{"formula": "amorphous Zr57Al27Y16 oxynitride with 10% N", "xc": "r²SCAN with HSE06's shift", "remark": "a learned potential made the glass", "calculated Tauc gap [eV]": 4.05, "refractive index at 633 nm": 2.127}
{"formula": "glassy Hf0.69Sr0.16Si0.15Ox", "xc": "r²SCAN with HSE06's shift", "remark": "a learned potential made the glass", "calculated Tauc gap [eV]": 5.62, "refractive index at 633 nm": 1.928}
{"formula": "glassy Zr0.57Sc0.35Sr0.08Ox", "xc": "r²SCAN with HSE06's shift", "remark": "a learned potential made the glass", "calculated Tauc gap [eV]": 5.17, "refractive index at 633 nm": 2.116}
{"formula": "glassy silicon zirconium oxynitride (Si0.95Zr0.05O1.333N0.444)", "xc": "r²SCAN with HSE06's shift", "remark": "a learned potential made the glass", "calculated Tauc gap [eV]": 4.88, "refractive index at 633 nm": 1.624}
{"formula": "glassy In0.59Sn0.22W0.19Ox", "xc": "r²SCAN with HSE06's shift", "remark": "a learned potential made the glass", "calculated Tauc gap [eV]": 3.26, "refractive index at 633 nm": 2.132}
{"formula": "glassy Si0.5Al0.3Ge0.2Ox", "xc": "r²SCAN with HSE06's shift", "remark": "a learned potential made the glass", "calculated Tauc gap [eV]": 5.67, "refractive index at 633 nm": 1.543}
{"formula": "amorphous Zr67Si33 oxynitride with 22% N", "xc": "r²SCAN with HSE06's shift", "remark": "a learned potential made the glass", "calculated Tauc gap [eV]": 3.98, "refractive index at 633 nm": 2.122}
{"formula": "glassy Ti0.36Ta0.26Y0.2Zr0.18Ox", "xc": "r²SCAN with HSE06's shift", "remark": "a learned potential made the glass", "calculated Tauc gap [eV]": 4.27, "refractive index at 633 nm": 2.213}
{"formula": "glassy aluminum hafnium scandium oxynitride (Al0.5Hf0.39Sc0.11O0.727N0.645)", "xc": "r²SCAN with HSE06's shift", "remark": "a learned potential made the glass", "calculated Tauc gap [eV]": 3.72, "refractive index at 633 nm": 2.182}
{"formula": "amorphous Ta62Ba38 oxide", "xc": "r²SCAN with HSE06's shift", "remark": "a learned potential made the glass", "calculated Tauc gap [eV]": 5.10, "refractive index at 633 nm": 1.922}
{"formula": "glassy Hf0.4Ta0.35Si0.25Ox", "xc": "r²SCAN with HSE06's shift", "remark": "a learned potential made the glass", "calculated Tauc gap [eV]": 4.98, "refractive index at 633 nm": 1.977}
{"formula": "glassy TiZrHfOx (Ti:Zr:Hf = 59:22:19)", "xc": "r²SCAN with HSE06's shift", "remark": "a learned potential made the glass", "calculated Tauc gap [eV]": 4.20, "refractive index at 633 nm": 2.308}